Computed values

We ran PBEsol ΔSCF on r²SCAN+rVV10 geometries on a surface O atom (bonded to 3 Al, and to Ti of the adsorbate; 2.2 Å below the adsorbate-free surface's top heavy atom) beside intact adsorbed Ti(OMe)4 on amorphous Al₂O₃ with 7.2 OH groups/nm² (areal coverage of 0.90 per square nanometer) (remark: its lab check passed, but had no case like this; one small patch, and a learned potential made the glass; the surface is metastable, as it has a lower form) and found that its core-level O 1s binding energy (from the vacuum level of the adsorbate-free surface, calibrated to one measured line) is 536.75 eV and its core-level O 1s binding-energy shift (relative to the substrate's own line) is 0.71 eV.
When an O atom (bonded to 3 In and 1 Ga; 3.45 Å from the defect) at interstitial H (charge -1; as a hydroxyl; nearest metals In at 2.6 Å, In at 2.6 Å, Zn at 2.7 Å, Zn at 2.8 Å and Zn at 3.0 Å) in amorphous In-Ga-Zn oxide (In:Ga:Zn = 2:1:2) is calculated with LAK on r²SCAN geometries (remark: such values missed their lab check; a learned potential made the glass; it may ionize in a larger cell; metals trap two of the electrons, and in HSE06 such forms are almost never as stable as charge +1; includes a lasting rearrangement of the glass), the quadrupole coupling C_Q of ¹⁷O is 2.13 MHz.